Calculated properties

Calculations on Mn on Ge's site in rutile GeO2 (P42/mnm) (charge 0, spin 3/2, about D2h symmetry, nucleus: Mn with 6 O at 1.88 to 1.91 Å, part of the defect and with the most spin) with HSE06 (remark: transition-metal guests' couplings missed their lab check; the orbital term is left out, and may be large) yield a smallest-magnitude principal value of the ⁵⁵Mn hyperfine tensor of -113 MHz, a ⁵⁵Mn principal HFCC Aii (intermediate in magnitude) of -127 MHz, an A(⁵⁵Mn) principal value of largest magnitude of -132 MHz and a core-polarization contribution to the ⁵⁵Mn isotropic hyperfine constant of -253 MHz.